First-principles data

Within PBEsol, Ir2Si2Sr (space group I4/mmm, #139) is found to have a bulk modulus B0 of 127 GPa.
O substituting for N in C4NTi4W (space group R-3m, #166) (sublattice concentration 1/4) was studied in r2SCAN, where its DOS near EF (about ±0.4 eV) equals 0.330 states/eV per atom.
A neutral native Sb interstitial in CHfSbZr (space group P63mc, #186) (relative to the pure elements, supercell of 32 atoms) was studied in PET-OMAD-S (machine-learned potential), where its defect formation enthalpy ΔHf equals 6.97 eV.
Within PET-OMAD-S (machine-learned potential), Lu substituting for Mg in layered hexagonal MgMoN2 (sublattice concentration 1/8) is found to have a substitution energy of -0.43 eV.